Calculated properties

ZnWO4 (P2/c), (010) surface, 5.8 Å film; vdW-DF-cx; electron affinity (EA): 3.95 eV
BN (P6̄m2, no. 187), 2D sheet, 3-layer slab; GLLB-SC; directional harmonic mean hole mass ⟨1/m_h*⟩⁻¹: 1.560 m_0
Sn₂CuPt (P3̄m1, no. 164), (112̄0) facet, 6.2 Å thick film; DFT-PBEsol; work function: 4.36 eV
MnRh (Pm-3m), (110) surface, 12.7 Å film; DFT-PBEsol; work function: 4.59 eV
CuCoGe₂ (Pmn2₁, no. 31); DFT-PBEsol; formation energy from the elements: -0.12 eV/atom
SnRbCsCl₆ (F4̄3m, no. 216); DFT (r2SCAN); formation energy from the elements: -1.78 eV/atom
WGeSi (C2/m, no. 12), (100) facet, 8.3 Å thick film; DFT-PBEsol; work function: 4.52 eV
Cd₂Mg₄SSe₂Te₃ (Cm, no. 8); PBE+D3(BJ); computed band-gap energy: 1.32 eV
CoFeB₂ (Pmn2₁, no. 31), (100) facet, 4.5 Å thick film; DFT-PBEsol; near-Fermi-level density of states (DOS, window half-width ≈ 0.2 eV): 0.673 states/eV per atom; degree of spin polarisation around E_F: -37.72 %; largest single-site spin moment (m_max): 1.801 μB
GaB₂N₃ (Imm2, no. 44), (100) facet, 6.8 Å thick film; HSE06@PBE; VBM depth below vacuum: 6.65 eV
Al₃Cu₂PtIr₂ (Cmm2, no. 35), Fe incorporated on the Pt sublattice, 1 out of 4; DFT-PBE; energy of substitution: 0.68 eV
AlBAs2 (C2/m); DFT-PBE; minimum distance between any two atoms: 2.061 Å
Al₂In₃As₅ (Imm2, no. 44); PBE+D3 (remark: doubtful: it includes the strain energy of another functional's geometry); formation energy from the elements: -0.35 eV/atom
Ti₂SiGe (Pmmm, no. 47), Ga incorporated on the Si sublattice, 1 out of 8; DFT (r2SCAN); near-Fermi-level density of states (DOS, window half-width ≈ 0.4 eV): 0.569 states/eV per atom
ZnCd₂Se₂Te (Cm, no. 8); hybrid DFT (HSE06); computed largest spacing between adjacent energy levels near the Fermi level: 1.670 eV; computed HOMO-LUMO energy gap ΔE_HL: 1.670 eV
PdPb2 (I4/mcm), (101) surface, 11.1 Å film; DFT (r2SCAN); near-Fermi-level density of states (DOS, window half-width ≈ 0.2 eV): 0.446 states/eV per atom